{"formula": "TiCu3O4", "sg": "C2/m, no. 12", "xc": "DFT-r2SCAN", "modulus of rigidity (G) [GPa]": 37, "Young's modulus [GPa]": 99}
{"formula": "CsPd3GeSi", "sg": "P-6m2", "xc": "DFT-r2SCAN", "formation energy per atom [eV/atom]": -0.39}
{"formula": "Hg3Na16Te8", "sg": "I4/mmm, no. 139", "case": "(101) surface plane", "xc": "r2SCAN+rVV10", "ionization potential (IP) [eV]": 3.71}
{"formula": "PtRe2C", "sg": "P63/mmc, no. 194", "xc": "DFT-r2SCAN", "calculated band gap E_g [eV]": 0.00}